Formula & Space group & Case & Functional & Remark & Calculated band gap Eg [eV] \\
\hline
Ni3Ge2 & No. 166 & (0001) surface, 18.3 Å thick film & r2SCAN & - & 0.0 \\
RhPCl2 & P3m1 & - & r2SCAN+D3(BJ) & - & 2.1 \\
Rh4Co & No. 87 & (110) surface, 4.2 Å thick film & HISS & - & 0.0 \\
SrCoSi & No. 129 & (100) surface, 7.7 Å thick film & HSE06 & - & 0.0 \\
rubidium calcium trichloride & No. 127 & (101) surface, 8.7 Å thick film & HSE12 & - & 6.5 \\
In2GaP2As & No. 119 & - & HSEsol & - & 1.1 \\
ordered Sr0.5Ca0.5Ag & - & slab model of the (110) surface, thickness ≈ 11 Å & BEEF-vdW & - & 0.0 \\
MgGa3 & Pm-3m & (111) surface, 9.5 Å film & HSE06 & - & 0.0 \\
MgCd3S2Se2 & R3m & (11-20) surface, 4.2 Å film & PBEsol & - & 2.3 \\
Tm2Si2O7 & C2/m & - & TASK & not the ground state & 1.2 \\
Rb2MnHgCl6 & No. 225 & - & HSE06 & not the ground state & 1.5 \\
Mg2Zn3Te5 & I-4m2 & (100) surface, 6.6 Å film & HSE06 & - & 2.4 \\